DFT results

DFT-r2SCAN gives CsFeS2 (Immm) an avg. spin mag. moment per Fe (own + induced) of 4.12 μ_B.

r²SCAN+U predicts that CuZnSnO₄ (Imma) has an avg. spin mag. moment per Cu (own + induced) of 1 μ_B.

r²SCAN+rVV10 gives Li3GdAt6 (C2) an avg. spin mag. moment per Gd (own + induced) of 7 μ_B.

r²SCAN+U predicts that Ba2GdMoO6 (C2/m) has an avg. spin mag. moment per Gd (own + induced) of 7 μ_B and an avg. spin mag. moment per Mo (own + induced) of 1 μ_B.

DFT-r2SCAN gives Ag₂MnBr₆ (Pnnm) an avg. spin mag. moment per Mn (own + induced) of 3.04 μ_B.

DFT-r2SCAN predicts that MnPtCr₂O₈ (Cmmm) has an avg. spin mag. moment per Mn (own + induced) of 2.87 μ_B and an avg. spin mag. moment per Cr (own + induced) of 1.94 μ_B.

r²SCAN+rVV10 gives C₁₀H₁₀MnN₈O₆ (P1̄) an avg. spin mag. moment per Mn (own + induced) of 5 μ_B.

r²SCAN+U predicts that AgCrMo₂O₈ (P3̄m1) has an avg. spin mag. moment per Cr (own + induced) of 3 μ_B.

DFT-r2SCAN gives Rb₂AgHgF₆ (Fm3̄m) an avg. spin mag. moment per Ag (own + induced) of 0.72 μ_B.

r²SCAN+U gives Cu₃(PO₄)F₃ (R3) an avg. spin mag. moment per Cu (own + induced) of 1 μ_B.

r²SCAN+U predicts that Rh2O3(II)-type Cr₂O₃ has an avg. spin mag. moment per Cr (own + induced) of 3 μ_B.

DFT-r2SCAN gives BaOsF₆ (R3̄) an avg. spin mag. moment per Os (own + induced) of 2 μ_B.